{"formula": "V3O5", "sg": "P-1", "xc": "r2SCAN+U", "bulk elastic modulus [GPa]": 211, "experiment": "V3O5 (phase not stated): bulk modulus = 269 GPa (single crystal, isothermal, linear P-V fit to 5.5 GPa, static compression)"}
{"formula": "V2MnMg5O8", "sg": "Pm", "xc": "r2SCAN+U", "bulk elastic modulus [GPa]": 170}
{"formula": "VPO4·2H2O", "sg": "P21/c", "xc": "r2SCAN+U", "bulk elastic modulus [GPa]": 71}
{"formula": "ordered Rb0.5Li0.5Cl", "sg": "P3121", "xc": "r2SCAN meta-GGA", "bulk elastic modulus [GPa]": 18}